formula  case  functional  remark  result
InGaZnO4 with an amorphous structure  O atom (of a hydroxyl; neighbours Ga at 1.88 Å (which has 4 O), Zn at 2.27 Å (5 O); H at 0.983 Å; 0.98 Å from the defect) at interstitial H (charge -1; as a hydroxyl; nearest metals Zn at 2.2 Å, Ga at 2.4 Å, Ga at 2.6 Å, In at 2.7 Å and Ga at 3.1 Å)  LAK on r2SCAN geometries  such values missed their lab check; a learned potential made the glass; the structure isn't a minimum in HSE06; metals trap two of the electrons, and in HSE06 such forms are almost never as stable as charge +1; includes a lasting rearrangement of the glass  ¹⁷O quadrupolar coupling constant C_Q 5.62 MHz; asymmetry parameter η of the electric field gradient tensor 0.85
amorphous In-Zn-O with In:Zn = 1:1  O atom (bonded to 1 In and 2 Zn; 3.95 Å from the defect) at interstitial H (charge -1; as a hydroxyl; nearest metals Zn at 2.7 Å, In at 2.7 Å, In at 2.8 Å, Zn at 2.8 Å and In at 3.0 Å)  HSE06 on r2SCAN geometries  such values missed their lab check; a learned potential made the glass; it may ionize in a larger cell; metals trap two of the electrons, and in HSE06 such forms are almost never as stable as charge +1; includes a lasting rearrangement of the glass  ¹⁷O quadrupolar coupling constant C_Q 3.53 MHz
amorphous In2O3  O atom (bonded to 4 In; 3.60 Å from the defect) at interstitial H (charge +1; as a hydroxyl; nearest metals In at 2.5 Å, In at 2.5 Å, In at 2.7 Å, In at 2.8 Å and In at 2.9 Å)  HSE06 on r2SCAN geometries  such values missed their lab check; a learned potential made the glass  ¹⁷O quadrupolar coupling constant C_Q 2.14 MHz
amorphous In-Ga oxide (In:Ga = 3:1)  O atom (bonded to 3 In and 1 Ga; 3.67 Å from the defect) at interstitial H (charge -1; as a hydroxyl; nearest metals In at 2.6 Å, In at 2.7 Å, In at 2.8 Å, In at 2.9 Å and In at 3.1 Å)  r²SCAN  such values missed their lab check; a learned potential made the glass; it may ionize in a larger cell; metals trap two of the electrons, and in HSE06 such forms are almost never as stable as charge +1  ¹⁷O quadrupolar coupling constant C_Q 3.45 MHz; asymmetry parameter η of the electric field gradient tensor 0.39
amorphous In-Ga oxide (In:Ga = 1:5)  O atom (bonded to 1 In and 2 Ga; to 2 In and 1 Ga without the defect; 3.92 Å from the defect) at an O vacancy holding one H (charge -1; as H on metal; the missing O was bonded to 3 Ga; nearest metals Ga at 2.1 Å, Ga at 2.2 Å, Ga at 2.3 Å, Ga at 3.1 Å and Ga at 3.7 Å)  r²SCAN  such values missed their lab check; a learned potential made the glass; metals trap two of the electrons, and in HSE06 such forms are almost never as stable as charge +1; includes a lasting rearrangement of the glass  ¹⁷O quadrupolar coupling constant C_Q 5.40 MHz; asymmetry parameter η of the electric field gradient tensor 0.08
a-InGaZnO (In:Ga:Zn = 4:2:3)  O atom (bonded to 2 In and 2 Zn; 3.34 Å from the defect) at interstitial H (charge +1; as a hydroxyl; nearest metals Zn at 2.3 Å, Zn at 2.4 Å, Zn at 2.4 Å, In at 2.5 Å and Ga at 3.0 Å)  LAK on r2SCAN geometries  such values missed their lab check; a learned potential made the glass; the sign means little, as η is near 1  ¹⁷O quadrupolar coupling constant C_Q -2.56 MHz
amorphous In-Ga-Zn oxide (In:Ga:Zn = 1:2:1)  O atom (bonded to 4 Zn; to 3 Zn without the defect; 2.99 Å from the defect) at an O vacancy holding one H (charge -1; as H on metal; the missing O was bonded to 1 In, 2 Ga and 1 Zn; nearest metals Zn at 1.8 Å, In at 2.2 Å, Ga at 2.4 Å, Ga at 3.1 Å and Zn at 3.4 Å)  LAK on r2SCAN geometries  such values missed their lab check; a learned potential made the glass; it may ionize in a larger cell; metals trap two of the electrons, and in HSE06 such forms are almost never as stable as charge +1; the sign means little, as η is near 1  ¹⁷O quadrupolar coupling constant C_Q -1.62 MHz
amorphous In-Ga-Zn oxide (In:Ga:Zn = 1:1:2)  O atom (bonded to 1 Ga and 3 Zn; 3.04 Å from the defect) at interstitial H (charge -1; as a hydroxyl; nearest metals Zn at 2.5 Å, Zn at 2.5 Å, Zn at 2.6 Å, Ga at 2.7 Å and In at 2.8 Å)  r²SCAN  such values missed their lab check; a learned potential made the glass; metals trap two of the electrons, and in HSE06 such forms are almost never as stable as charge +1; includes a lasting rearrangement of the glass  ¹⁷O quadrupolar coupling constant C_Q -1.68 MHz; asymmetry parameter η of the electric field gradient tensor 0.52
a-InGaZnO (In:Ga:Zn = 4:1:1)  O atom (bonded to 4 In; 3.23 Å from the defect) at interstitial H (charge -1; as a hydroxyl; nearest metals In at 2.4 Å, Zn at 2.5 Å, In at 2.5 Å, In at 2.8 Å and In at 2.9 Å)  LAK on r2SCAN geometries  such values missed their lab check; a learned potential made the glass; metals trap two of the electrons, and in HSE06 such forms are almost never as stable as charge +1; includes a lasting rearrangement of the glass  ¹⁷O quadrupolar coupling constant C_Q 0.99 MHz
amorphous In-Zn-O with In:Zn = 2:1  O atom (bonded to 2 In and 1 Zn at 1.97 to 2.21 Å), quenched, defect-free, sample ID 2  r²SCAN  such values missed their lab check; a learned potential made the glass  ¹⁷O quadrupolar coupling constant C_Q 2.43 MHz; asymmetry parameter η of the electric field gradient tensor 0.83
a-InGaZnO (In:Ga:Zn = 3:1:2)  O atom (bonded to 2 In and 1 Ga at 1.86 to 2.14 Å), quenched, defect-free, sample ID 5  r2SCAN with semicore states  such values missed their lab check; a learned potential made the glass  ¹⁷O quadrupolar coupling constant C_Q 5.63 MHz
a-InGaZnO (In:Ga:Zn = 2:1:2)  O atom (bonded to 4 In; to 3 In without the defect; 2.78 Å from the defect) at an O vacancy holding one H (charge -1; as H on metal; the missing O was bonded to 3 In and 1 Ga; nearest metals Ga at 1.6 Å, In at 2.2 Å, In at 2.4 Å, In at 2.5 Å and Ga at 3.4 Å)  LAK on r2SCAN geometries  such values missed their lab check; a learned potential made the glass; it may ionize in a larger cell; metals trap two of the electrons, and in HSE06 such forms are almost never as stable as charge +1; includes a lasting rearrangement of the glass; the sign means little, as η is near 1  ¹⁷O quadrupolar coupling constant C_Q 2.70 MHz